{"compound": "ordered LiI₀.₂₅Cl₀.₇₅", "space_group": "Pmn2₁, no. 31", "method": "r2SCAN shifted to the HSE06 gap", "energy at which direct absorption first reaches 1 per micrometre [eV]": 6.22, "computed excess of the optical onset over the energy gap [eV]": 0.13, "energy at which direct absorption first reaches 10 per micrometre [eV]": 6.87, "α_direct at λ = 589 nm [per μm]": 0.00, "photovoltaic efficiency limit of a 0.5 μm film from direct optical transitions [%]": 0.0}
{"compound": "ordered Rb₁.₅Na₀.₅S", "space_group": "Ibam, no. 72", "method": "r2SCAN+rVV10 shifted to the HSE06 gap", "energy at which direct absorption first reaches 1 per micrometre [eV]": 3.27, "computed excess of the optical onset over the energy gap [eV]": 0.18, "energy at which direct absorption first reaches 10 per micrometre [eV]": 4.04, "α_direct at λ = 589 nm [per μm]": 0.00, "photovoltaic efficiency limit of a 0.5 μm film from direct optical transitions [%]": 2.3}
{"compound": "orthorhombic Y2W3O12", "space_group": "Pbcn", "method": "r2SCAN shifted to the HSE06 gap", "energy at which direct absorption first reaches 1 per micrometre [eV]": 6.27, "computed excess of the optical onset over the energy gap [eV]": 0.10, "energy at which direct absorption first reaches 10 per micrometre [eV]": 6.46, "α_direct at λ = 589 nm [per μm]": 0.00, "photovoltaic efficiency limit of a 0.5 μm film from direct optical transitions [%]": 0.0}
{"compound": "CaAg2F8", "space_group": "C2/c", "method": "r2SCAN shifted to the HSE06 gap", "energy at which direct absorption first reaches 1 per micrometre [eV]": 3.57, "computed excess of the optical onset over the energy gap [eV]": 0.07, "energy at which direct absorption first reaches 10 per micrometre [eV]": 3.70, "α_direct at λ = 589 nm [per μm]": 0.00, "photovoltaic efficiency limit of a 0.5 μm film from direct optical transitions [%]": 1.0}
{"compound": "C₁₃H₁₄O₂", "space_group": "P2₁, no. 4", "method": "r2SCAN+rVV10 shifted to the HSE06 gap", "energy at which direct absorption first reaches 1 per micrometre [eV]": 3.73, "computed excess of the optical onset over the energy gap [eV]": 0.00, "energy at which direct absorption first reaches 10 per micrometre [eV]": 3.74, "α_direct at λ = 589 nm [per μm]": 0.00, "photovoltaic efficiency limit of a 0.5 μm film from direct optical transitions [%]": 0.5}
{"compound": "C₂₄H₄₀O₆", "space_group": "P1̄, no. 2", "method": "r2SCAN+rVV10 shifted to the HSE06 gap", "energy at which direct absorption first reaches 1 per micrometre [eV]": 5.89, "computed excess of the optical onset over the energy gap [eV]": 0.10, "energy at which direct absorption first reaches 10 per micrometre [eV]": 6.34, "α_direct at λ = 589 nm [per μm]": 0.00, "photovoltaic efficiency limit of a 0.5 μm film from direct optical transitions [%]": 0.0}
{"compound": "Nd2Mo4O15", "space_group": "P-1", "method": "r2SCAN shifted to the HSE06 gap", "remark": "4f levels left out", "energy at which direct absorption first reaches 1 per micrometre [eV]": 3.92, "computed excess of the optical onset over the energy gap [eV]": 0.06, "energy at which direct absorption first reaches 10 per micrometre [eV]": 4.85, "α_direct at λ = 589 nm [per μm]": 0.00, "photovoltaic efficiency limit of a 0.5 μm film from direct optical transitions [%]": 0.1}
{"compound": "Cs₂LuScS₄", "space_group": "P3̄m1, no. 164", "method": "r2SCAN+rVV10 shifted to the HSE06 gap", "energy at which direct absorption first reaches 1 per micrometre [eV]": 3.76, "computed excess of the optical onset over the energy gap [eV]": 0.96, "energy at which direct absorption first reaches 10 per micrometre [eV]": 3.82, "α_direct at λ = 589 nm [per μm]": 0.00, "photovoltaic efficiency limit of a 0.5 μm film from direct optical transitions [%]": 0.3}